Computed values

the gas-phase dissociation MgH(NMe2) → Mg(NMe2) + H by CCSD(T)//ωB97X-D3(BJ) (remark: not checked against measurements) -> dissociation energy at 0 K 2.97 eV
gas-phase dissociation Si(OH)(OEt)3 → Si(OH)(OEt)2 + OEt by r2SCAN-D4//ωB97X-D3(BJ) (remark: not checked against measurements; a structure keeps a stray imaginary mode) -> dissociation energy at 0 K 4.94 eV
gas-phase PF$_2$Cl fragmenting into PF$_2$ and atomic chlorine by CCSD(T)//ωB97X-D3(BJ) (remark: not checked against measurements) -> dissociation energy at 0 K 3.66 eV
gas-phase dissociation GeMe(vinyl) → GeMe + C2H3 by ωB97M-V//ωB97X-D3(BJ) (remark: not checked against measurements) -> dissociation energy at 0 K 3.18 eV
gas-phase GeH$_2$(CO) fragmenting into GeH(CO) and atomic hydrogen by PBE0-D3(BJ)//ωB97X-D3(BJ) (remark: not checked against measurements) -> dissociation energy at 0 K 2.59 eV
gas-phase dissociation S(OH)(OiPr) → S(OH) + OiPr by r2SCAN-D4//ωB97X-D3(BJ) (remark: not checked against measurements) -> dissociation energy at 0 K 2.63 eV
the gas-phase dissociation CF → C + F by r2SCAN-D4//ωB97X-D3(BJ) (remark: not checked against measurements) -> dissociation energy at 0 K 5.74 eV
gas-phase dissociation Cu(NEtMe) → Cu + NEtMe by ωB97M-V//ωB97X-D3(BJ) (remark: not checked against measurements) -> dissociation energy at 0 K 1.90 eV
cleavage of the Ir(PF$_3$)$_2$–PF$_3$ bond in gas-phase Ir(PF$_3$)$_3$ by B2GP-PLYP-D3(BJ)//ωB97X-D3(BJ) (remark: not checked against measurements) -> dissociation energy at 0 K 1.99 eV
gas-phase TaCl$_5$(NH$_3$) fragmenting into TaCl$_4$(NH$_3$) and atomic chlorine by r2SCAN-D4//ωB97X-D3(BJ) (remark: not checked against measurements) -> dissociation energy at 0 K 3.94 eV
gas-phase dissociation SnMe2(NH2)2 → SnMe(NH2)2 + CH3 by CCSD(T)//ωB97X-D3(BJ) (remark: not checked against measurements) -> dissociation energy at 0 K 2.88 eV
gas-phase C$_3$F$_3$ fragmenting into CFCCF and atomic fluorine, parent molecule: trifluoropropargyl radical by B2GP-PLYP-D3(BJ)//ωB97X-D3(BJ) (remark: not checked against measurements; a ground state's spin is unsure) -> dissociation energy at 0 K 4.57 eV
vapor-phase Ti(NH$_2$) splitting into one titanium atom and NH$_2$ by r2SCAN-D4//ωB97X-D3(BJ) (remark: not checked against measurements; a ground state's spin is unsure) -> dissociation energy at 0 K 3.99 eV
cleavage of the Ti(NH$_2$)$_2$–NH$_2$ bond in gas-phase Ti(NH$_2$)$_3$ by r2SCAN-D4//ωB97X-D3(BJ) (remark: not checked against measurements) -> dissociation energy at 0 K 4.01 eV
gas-phase dissociation GeMe3(NC4H8) → GeMe3 + NC4H8, ligand: pyrrolidino by PBE0-D3(BJ)//ωB97X-D3(BJ) (remark: not checked against measurements) -> dissociation energy at 0 K 3.05 eV
cleavage of the WCl$_4$–NH$_2$ bond in gas-phase WCl$_4$(NH$_2$) by B2GP-PLYP-D3(BJ)//ωB97X-D3(BJ) (remark: not checked against measurements) -> dissociation energy at 0 K 3.23 eV
P–I bond in gas-phase PI by CCSD(T)//ωB97X-D3(BJ) (remark: not checked against measurements) -> dissociation energy at 0 K 2.01 eV
Pt–O bond in gas-phase PtO by PBE0-D3(BJ)//ωB97X-D3(BJ) (remark: not checked against measurements; includes a large, rough spin-orbit shift; a ground state's spin is unsure) -> dissociation energy at 0 K 3.92 eV
gas-phase dissociation GaMe2(OCH2CF3) → GaMe(OCH2CF3) + CH3 by PBE0-D3(BJ)//ωB97X-D3(BJ) (remark: not checked against measurements) -> dissociation energy at 0 K 3.12 eV
the gas-phase dissociation GeCl4 → GeCl3 + Cl by B2GP-PLYP-D3(BJ)//ωB97X-D3(BJ) (remark: not checked against measurements) -> dissociation energy at 0 K 3.76 eV
the gas-phase dissociation SiEtF3 → SiF3 + C2H5 by r2SCAN-D4//ωB97X-D3(BJ) (remark: not checked against measurements) -> dissociation energy at 0 K 3.83 eV
gas-phase dissociation SeEtF → SeF + C2H5 by r2SCAN-D4//ωB97X-D3(BJ) (remark: not checked against measurements) -> dissociation energy at 0 K 2.52 eV
gas-phase SnHBr fragmenting into SnH and atomic bromine by PBE0-D3(BJ)//ωB97X-D3(BJ) (remark: not checked against measurements) -> dissociation energy at 0 K 3.34 eV
gas-phase dissociation InMe2Et → InMe2 + C2H5 by CCSD(T)//ωB97X-D3(BJ) (remark: not checked against measurements) -> dissociation energy at 0 K 2.51 eV
gas-phase dissociation Cu(OMe) → Cu + OCH3 by PBE0-D3(BJ)//ωB97X-D3(BJ) (remark: not checked against measurements) -> dissociation energy at 0 K 2.23 eV
the gas-phase dissociation GaMe(NEt2) → GaMe + NEt2 by ωB97M-V//ωB97X-D3(BJ) (remark: not checked against measurements) -> dissociation energy at 0 K 1.42 eV
the gas-phase dissociation MnCp(NH2) → Mn(NH2) + Cp by ωB97M-V//ωB97X-D3(BJ) (remark: not checked against measurements; a ground state's spin is unsure) -> dissociation energy at 0 K 3.49 eV
gas-phase CHCl$_3$ fragmenting into CCl$_3$ and atomic hydrogen by PBE0-D3(BJ)//ωB97X-D3(BJ) (remark: not checked against measurements) -> dissociation energy at 0 K 3.74 eV
the gas-phase dissociation Pd(allyl)(OH) → Pd(OH) + allyl by PBE0-D3(BJ)//ωB97X-D3(BJ) (remark: not checked against measurements) -> dissociation energy at 0 K 2.68 eV
the gas-phase dissociation PO(OH) → P(OH) + O by CCSD(T)//ωB97X-D3(BJ) (remark: not checked against measurements) -> dissociation energy at 0 K 7.08 eV
the gas-phase dissociation Hthd → thd + H, parent molecule: 2,2,6,6-tetramethyl-3,5-heptanedione (enol), thd: the neutral radical of the 2,2,6,6-tetramethyl-3,5-heptanedionato ligand by r2SCAN-D4//ωB97X-D3(BJ) (remark: not checked against measurements) -> dissociation energy at 0 K 4.06 eV
cleavage of the RhH(CO)$_3$–CO bond in gas-phase RhH(CO)$_4$ by r2SCAN-D4//ωB97X-D3(BJ) (remark: not checked against measurements) -> dissociation energy at 0 K 1.02 eV